Compound	Symmetry	Case	Functional	Remark	Result	experiment
hexagonal BaVSe3	#194	+2% biaxial strain in the (0001) plane	DFT (PBE)	doubtful: the k-mesh, or the interpolation on it, may be too coarse	largest spin moment on one atom 0.988 μB	-
tetragonal Na6Fe2O5	#136	-	PBE+U	-	largest spin moment on one atom 3.650 μB	-
MoReTe4	P-6m2	at 3 GPa	HSEsol	-	largest spin moment on one atom 0.914 μB	-
orthorhombic CoVCrC2	#58	-	DFT (PBE)	-	largest spin moment on one atom 0.000 μB	-
orthorhombic Cd2FeAsO6	#36	-	PBE+U	-	largest spin moment on one atom 4.190 μB	-
tetragonal CrN	#139	-	HSE06 hybrid DFT	-	largest spin moment on one atom 2.695 μB	CrN (NaCl type): ordered moment = 2.4 μB (for Cr, low temperature, neutron diffraction)
Cs2MoZnF6	Fm-3m	-	HSE06 hybrid DFT	-	largest spin moment on one atom 1.143 μB	-
Co3Zn2O8	P63mc	-	r2SCAN meta-GGA	-	largest spin moment on one atom 0.682 μB	-
monoclinic CoNi3O4	#10	-0.75% uniaxial strain along [100]	DFT (PBEsol)	-	largest spin moment on one atom 2.295 μB; energy relative to the unstrained cell 0.302 meV/atom; uniaxial stress, positive in tension -1.167 GPa	-
LiCoMnO3	P-1	-	PBE+U	-	largest spin moment on one atom 3.910 μB	-
Na2InCrO4	C2/m	-0.75% biaxial strain in the (001) plane	DFT (PBE)	-	largest spin moment on one atom 2.840 μB; energy relative to the unstrained cell 1.068 meV/atom; mean in-plane stress, positive in tension -1.701 GPa	-
hexagonal Mn2SnSi	#187	-	DFT (PBE)	-	largest spin moment on one atom 1.961 μB	-
cubic Sr2NiTaO6	#225	-	r2SCAN meta-GGA	-	largest spin moment on one atom 1.110 μB	-
NaFe4V3O12	P-1	-	r2SCAN meta-GGA	-	largest spin moment on one atom 4.080 μB	-
calcite-type MnCO3	-	+1% uniaxial strain along [11-20]	DFT (PBE)	-	largest spin moment on one atom 4.455 μB	unstrained MnCO3 (calcite, R-3c): ordered moment = 5 μB (for Mn)
tetragonal Sr2ZrRuO6	#123	-	DFT (PBEsol)	not the ground state; doubtful	largest spin moment on one atom 0.577 μB	-
hexagonal Cs6MnO4	#186	-	r2SCAN meta-GGA	-	largest spin moment on one atom 4.340 μB	-
H2FeO2	-	sheet, +1% biaxial strain in its plane	DFT (PBEsol)	-	largest spin moment on one atom 3.613 μB; energy relative to the unstrained cell 0.305 meV/atom; mean in-plane stress, positive in tension 0.606 N/m	-
monoclinic La2FeAlO6	#12	-	r2SCAN meta-GGA	-	largest spin moment on one atom 4.104 μB	-
cubic Cr2AuO4	#227	-	PBE+U	-	largest spin moment on one atom 2.960 μB	-
tetragonal La4NiMn2O10	#139	-	PBE+U	-	largest spin moment on one atom 3.980 μB	-
monoclinic Ti3VO8	#8	+1% biaxial strain in the (001) plane, other dimensions held	DFT (PBE)	-	largest spin moment on one atom 0.703 μB; energy relative to the unstrained cell 2.547 meV/atom; mean in-plane stress, positive in tension 3.543 GPa	-
tetragonal VF2	#136	+1% biaxial strain in the (001) plane	DFT (PBEsol)	-	largest spin moment on one atom 2.690 μB; energy relative to the unstrained cell 0.714 meV/atom; mean in-plane stress, positive in tension 1.414 GPa	-
rhombohedral MnB2ZrO6	#148	on the lattice of MgB2ZrO6	DFT (PBEsol)	-	largest spin moment on one atom 4.366 μB	-
orthorhombic Na3FeO4	#31	+1.6% biaxial strain in the (001) plane	DFT (PBE)	-	largest spin moment on one atom 2.105 μB	-
cubic Nb3CrCo2B	#227	-	DFT (PBE)	-	largest spin moment on one atom 0.010 μB	-
Sr3BiNiO6	C2/c	-	PBE+U	-	largest spin moment on one atom 1.030 μB	-
orthorhombic VNF	#65	on the lattice of NbNF	HSE06 hybrid DFT	-	largest spin moment on one atom 1.522 μB	-
hexagonal BaCo9P5	#194	-	DFT (PBE)	-	largest spin moment on one atom 0.000 μB	-
BiVTe3	-	freestanding sheet, on the lattice of BiSbTe3	HSE03	-	largest spin moment on one atom 2.441 μB	-
orthorhombic Mn7Fe4CuO16	#21	-	PBE+U	-	largest spin moment on one atom 4.530 μB	-
orthorhombic V2Fe2Nb2Sn5	#72	-	DFT (PBE)	-	largest spin moment on one atom 2.350 μB	-